Simulation summary

We ran MACE-MPA-0 (machine-learned potential) on MoW2N3 in I4/mmm, no. 139 and found that its G_Hill is 88.99 GPa, its Hill Young's modulus EH is 248.4 GPa, its C11 is 543.1 GPa, its C12 is 430.4 GPa, its C13 is 255.6 GPa and its C33 is 616.7 GPa. When Zr3TaS8 in P2/m, no. 10 is calculated with r2SCAN+D3(BJ), the cell volume per atom is 22 Å³/atom. We ran MACE-MPA-0 (machine-learned potential) on ScGaAl2O6 in R3 and found that its G_Hill is 98.01 GPa, its Hill Young's modulus EH is 252.4 GPa, its C11 is 367.1 GPa, its C12 is 158.6 GPa, its C13 is 110.2 GPa and its C33 is 306.3 GPa. We ran DFT (PBEsol) on Ge2In2STe4 in Cm, no. 8 and found that its D(E) averaged from about 0.2 eV below to about 0.2 eV above EF is 0.297 states/eV per atom.